formula  symmetry  system  method  substitutional energy [eV]
monoclinic Zr5NbC6  C2/m  point defect Si_C (site 2 of 2), 1 out of 18  r2SCAN meta-GGA  2.85